Computed values

formula, space group, system, theory, remark, result
Ba₂SnBi₂, "Immm, orthorhombic", "(0 0 1) surface plane, 15.3 Å thick film", DFT-HSE06, -, density of states within about 0.2 eV of the Fermi level 0.470 states/eV per atom
Ag₂AlTeSe₄, "P1, triclinic", "Ge on the Al site, 1 in every 4 substituted", DFT-HSE06, -, density of states within about 0.4 eV of the Fermi level 0.309 states/eV per atom
Cd₂Hg₃Zn₂Te₇, "Cm, monoclinic", "Cl on the Te site (site 3 of 7), 1 in every 21 substituted", DFT-r2SCAN, doubtful, substitution energy 0.19 eV
Nb₂O₃, "C2/c, monoclinic", "(1 0 0) surface plane, 8.2 Å thick film", r2SCAN+D3(BJ)-ATM, doubtful: it includes the strain energy of another functional's geometry, surface energy 1.56 J/m2
MnCo₄Ni₄, "I4/mmm, tetragonal", -, HSE12, -, density of states within about 0.2 eV of the Fermi level 0.171 states/eV per atom; spin polarisation near the Fermi level 10.11 %; largest spin moment on one atom 3.878 μB
Ni3Sn-type Ti₃In, -, "(101̄0) surface plane, 15.2 Å thick film", DFT (LDA), -, work function 4.33 eV
Ta5Pd, P-1, -, DFT-PBEsol, -, elastic Debye temperature 269.7 K
Ag3AsSe4, Pmn21, "(100) surface, 15.9 Å film", DFT (LDA), -, electron affinity 4.76 eV